Calculated properties

optB86b-vdW run on stack of two WSSe monolayers with opposing dipoles (S-W-Se/Se-W-S) in the AbA BcB arrangement, under a normal load of 8 GPa, stacking sequence read from the bottom, uppercase = anion (remark: not checked against measurements) finished: VBM relative to the vacuum level above = -5.577 eV, CBM energy referenced to the top-surface vacuum level = -4.445 eV